Simulation summary

| crystal | symmetry | system | functional | Bader charge on Pb for defect charge state q = +1 [e] | Bader charge on Pb for defect charge state q = -1 [e] | Bader charge on Pb for defect charge state q = -3 [e] |
|---|---|---|---|---|---|---|
| rhombohedral lithium niobate | R3c, No. 161 | Pb-for-Nb substitution | r2SCAN meta-GGA | 2.21 | 2.23 | 1.47 |